* gas-phase dissociation SiMe(OSiH3) → SiMe + SiH3O: ωB97M-V//ωB97X-D3(BJ) (remark: not checked against measurements) D_0 5.43 eV
* the gas-phase dissociation FeF2(CO)2 → FeF2(CO) + CO: B2GP-PLYP-D3(BJ)//ωB97X-D3(BJ) (remark: not checked against measurements) D_0 0.46 eV